r2SCAN+rVV10 predicts that the Zr monomer on monolayer MoSe$_{2}$ (remark: the adatom is metastable, as it's lower once it enters or rearranges the surface) has a nearest-neighbor Se distance at the lowest-energy site of 2.58 Å, a z$_{ad}$ − z$_{top}$(clean) at the lowest-energy site of 1.72 Å, a net Bader charge at the lowest-energy adsorption site of 1.06 e and a Hirshfeld spin moment (absolute value) of the adsorbed atom at its global-minimum adsorption site of 2.02 μB.
r2SCAN+rVV10 gives a single Rh adatom on monolayer 1T-PtSe2 a nearest-neighbour distance to Se at the saddle point for the most facile hop of 2.36 Å, a vertical distance above the clean surface's outermost atom at the saddle of the minimum-barrier hop of 1.33 Å, a q$_{Bader}$(TS), lowest-barrier hop of 0.19 e and an abs(μ$_{spin}$) on the adatom (Hirshfeld, easiest-hop saddle) of 0.84 μB.